Calculated properties

Within r²SCAN + SOC, TiCoNiPt in Pmmm, no. 47 is found to have an orbital moment μL of Ti for spins parallel to the c axis of -0.013 μ_B, an orbital moment μL of Ni for spins parallel to the c axis of -0.004 μ_B and a μ_orb of Co (spins ∥ b) of 0.025 μ_B. VFe₂Pd₈ in C2/m, no. 12 was studied in r²SCAN + SOC, where its V orbital moment for magnetization along [0.60 0 1] equals 0.017 μ_B, its Fe orbital moment for magnetization along [0.60 0 1] equals 0.060 μ_B, its μ_orb of V (spins ∥ b) equals 0.007 μ_B and its μ_orb of Fe (spins ∥ b) equals 0.059 μ_B. Within r²SCAN + SOC, VCo₅Ga₂ in I4/mmm, no. 139 is found to have an orbital moment μL of V for spins parallel to the c axis of 0.012 μ_B and a local orbital moment on V for spin quantisation along the a axis of 0.010 μ_B. Within r²SCAN + SOC, Nb₄FeSi₃ in I4/mcm, no. 140 is found to have an orbital moment μL of Fe for spins parallel to the c axis of 0.070 μ_B and a local orbital moment on Fe for spin quantisation along the a axis of 0.075 μ_B.